DFT results

interstitial H near the interface of Al2O3 on GaN(0001), 3.7 Å into the amorphous Al2O3 from interface 1, the Ga face, (0001), of GaN against Al2O3, bonded to 1 O at charge +1, bonded to 2 Al at charge -1; HSE06 hybrid DFT (remark: one site in one model; its depth differs with its charge; this method missed its lab check); Et − Ev (+1/-1), GaN: 2.78 eV; distance below the GaN CBM of the Fermi level at which charge states +1 and -1 have equal formation energy: 0.43 eV; +1/-1 trap level above the valence band edge of amorphous Al₂O₃: 3.60 eV; Ec − E(+1/-1), amorphous Al₂O₃: 1.84 eV
near-interface V_O, SiO₂ on the polar faces of GaN, 1.8 Å into the amorphous SiO2 from interface 2, the N face, (000-1), of GaN against SiO2, at a site bonded to 1 Ga + 1 Si; HSE06 hybrid DFT (remark: one site in one model; a metastable level; the defect moves or rebonds away from this site; not converged with the cell's size; this method missed its lab check); Et − Ev (+2/+1), GaN: 2.72 eV; distance below the GaN CBM of the Fermi level at which charge states +2 and +1 have equal formation energy: 0.49 eV; +2/+1 trap level above the valence band edge of amorphous SiO₂: 3.77 eV; Ec − E(+2/+1), amorphous SiO₂: 3.70 eV; Et − Ev (+1/0), GaN: 1.33 eV; distance below the GaN CBM of the Fermi level at which charge states +1 and 0 have equal formation energy: 1.88 eV